1. AsHf₆MnP (space group P6̄, hexagonal): PBEsol+DMFT largest local d moment surviving at long times in the paramagnet 0.550 Bohr magnetons, maximum instantaneous local moment of a d shell 1.982 Bohr magnetons, quasiparticle mass enhancement 1.156
2. r-Al₂Ti, Mn_Al (next to 6 Al and 6 Ti), 6.25% Mn: PBEsol+DMFT largest local d moment surviving at long times in the paramagnet 2.265 Bohr magnetons, maximum instantaneous local moment of a d shell 2.832 Bohr magnetons
3. GeMnY, (001) slab, about 14 Å thick (on the ordered crystal's own axes), with Mg for the outermost Y: PBEsol+DMFT largest local d moment surviving at long times in the paramagnet 2.480 Bohr magnetons, maximum instantaneous local moment of a d shell 2.940 Bohr magnetons
4. MoNbTaW (space group Cmm2, orthorhombic): PBEsol+DMFT largest local d moment surviving at long times in the paramagnet 0.090 Bohr magnetons, maximum instantaneous local moment of a d shell 1.750 Bohr magnetons
5. Ti₂W₃, (0001) slab, about 9 Å thick ({111} on the underlying cubic axes), with Al for the outermost Ti: PBEsol+DMFT largest local d moment surviving at long times in the paramagnet 0.150 Bohr magnetons, maximum instantaneous local moment of a d shell 1.601 Bohr magnetons, quasiparticle mass enhancement 1.044
6. CoNiAs (space group F-43m), (110) surface, 3.8 Å film: PBEsol+DMFT largest local d moment surviving at long times in the paramagnet 0.830 Bohr magnetons, maximum instantaneous local moment of a d shell 1.544 Bohr magnetons
7. LiNi₂P₂ (space group I4/mmm, tetragonal), neutral V_Ni, 25-atom cell: PBEsol+DMFT largest local d moment surviving at long times in the paramagnet 0.074 Bohr magnetons, maximum instantaneous local moment of a d shell 0.998 Bohr magnetons
8. C₂Cr₄GeIn (space group P6̄m2, hexagonal): PBEsol+DMFT largest local d moment surviving at long times in the paramagnet 0.486 Bohr magnetons, maximum instantaneous local moment of a d shell 1.999 Bohr magnetons
9. S₄V₃ (space group P6₃/m, hexagonal), B_S (6-fold site), 1 in 16: PBEsol+DMFT largest local d moment surviving at long times in the paramagnet 0.711 Bohr magnetons, maximum instantaneous local moment of a d shell 1.985 Bohr magnetons
10. Co₂Fe₅Ni₅ (space group C2/m, monoclinic): PBEsol+DMFT largest local d moment surviving at long times in the paramagnet 2.053 Bohr magnetons, maximum instantaneous local moment of a d shell 2.487 Bohr magnetons
11. Al₆Fe₅ (space group Immm, orthorhombic): PBEsol+DMFT largest local d moment surviving at long times in the paramagnet 1.601 Bohr magnetons, maximum instantaneous local moment of a d shell 2.115 Bohr magnetons, quasiparticle mass enhancement 2.561
12. Fe₂MnSi (space group Fm3̄m, cubic), In_Mn, 1 in 8: PBEsol+DMFT largest local d moment surviving at long times in the paramagnet 2.808 Bohr magnetons, maximum instantaneous local moment of a d shell 3.119 Bohr magnetons
13. Al₃Cr₂ (space group P4₁32, cubic): PBEsol+DMFT largest local d moment surviving at long times in the paramagnet 0.431 Bohr magnetons, maximum instantaneous local moment of a d shell 2.027 Bohr magnetons, quasiparticle mass enhancement 1.383
14. Fe₃VZr₂ (space group R3̄m, rhombohedral), W_Zr, 1 in 8: PBEsol+DMFT largest local d moment surviving at long times in the paramagnet 0.811 Bohr magnetons, maximum instantaneous local moment of a d shell 1.987 Bohr magnetons
15. mullite-type Bi₂Fe₄O₉, Zn_Bi, 1 in 4: PBEsol+DMFT (remark: not the ground state) largest local d moment surviving at long times in the paramagnet 4.632 Bohr magnetons, maximum instantaneous local moment of a d shell 4.671 Bohr magnetons
16. B₄Fe₇Pd (space group Imma, orthorhombic), middle pair: PBEsol+DMFT largest local d moment surviving at long times in the paramagnet 1.497 Bohr magnetons, maximum instantaneous local moment of a d shell 2.203 Bohr magnetons